r²SCAN gives Y on Nb's site in NbAl3 in I4/mmm a Bader charge of Y of 1.02 e, a magnetic moment of Y of 0 μB, a relaxation volume of 13.4 Å³ and a shortest Y-Al distance of 2.78 Å. r²SCAN predicts that vacancy-mediated Y diffusion in RhAl (rhodium aluminide) in Pm-3m (Rh-site substitutional–vacancy pair, vacancy also on the Rh site) has a Bader charge of Y (at the transition state) of 1.32 e, a magnetic moment of Y (at the transition state) of 0 μB, a relaxation volume (at the transition state) of 19.5 Å³, a shortest Y-Al distance (at the transition state) of 2.76 Å and a shortest Y-Rh distance (at the transition state) of 2.93 Å. r²SCAN gives Si on Y's site next to a vacancy of O in cubic Y2O3 in Ia-3 (charge -1, on the Y site with 6 O at 2.25 to 2.33 Å, atom: Y with 5 O at 2.14 to 2.38 Å, 2.4 Å from the defect) a Bader charge of Y (ground state) of 2.12 e and a change in the Bader charge of Y (from the perfect crystal) of -0.08 e. r²SCAN gives Ge on Al's site next to Y on Al's site in wurtzite AlN in P63mc (charge +1, atom: Y with 5 N at 2.14 to 2.90 Å, part of the defect) a Bader charge of Y (ground state) of 1.97 e. r²SCAN predicts that the (Y_Ca–O_F) defect complex in α-calcium fluoride (charge 0, atom: Y with 1 O at 2.09 Å and 7 F at 2.31 to 2.46 Å, part of the defect) has a Bader charge of Y (ground state) of 2.33 e. r²SCAN gives the (Y_Al–Ge_Al) defect complex in alpha-aluminum oxide in R-3c (charge +1, atom: Y with 9 O at 2.05 to 2.99 Å, part of the defect) a Bader charge of Y (ground state) of 2.18 e. r²SCAN predicts that Y_i in amorphous W64B20N16 (largest-void insertion with ionic relaxation, mean of the per-site values) (remark: a learned potential made the glass) has a Bader charge of Y (at the easiest hop's saddle) of 1.57 e, a Bader volume of Y (at the easiest hop's saddle) of 12.7 Å³, a magnetic moment of Y (at the easiest hop's saddle) of 0 μB and a distance from Y to its nearest atom (at the easiest hop's saddle) of 2.21 Å. r²SCAN predicts that an interstitial Y atom in organosilicate glass (SiCOH) with one methyl per three Si atoms (net charge 0, mean of per-cell minimum-energy sites) (remark: the glass is a bond-switching model) has a Bader charge of Y of 2.22 e and a net spin moment of 1 μB. r²SCAN predicts that the (Y_Zr–Ti_Zr) defect complex in monoclinic zirconium dioxide in P2_1/c (charge -1, atom: Y with 7 O at 2.17 to 2.36 Å, part of the defect) has a Bader charge of Y (ground state) of 2.23 e. r2SCAN+rVV10 gives one Y atom on free-standing monolayer InSe with one Se vacancy in the upper face (where it lands from below) a Bader charge of Y of 1.44 e, a Hirshfeld moment of Y of 0.73 μB, a net spin moment of 1 μB and a shortest Y-Se distance of 2.69 Å. r²SCAN predicts that Y_Ti substitutional defect in amorphous Ti47N33O20 (average over sites) (remark: a learned potential made the glass) has a Bader charge of Y of 1.83 e, a Bader volume of Y of 11.9 Å³, a magnetic moment of Y of 0 μB and a distance from Y to its nearest atom of 2.21 Å.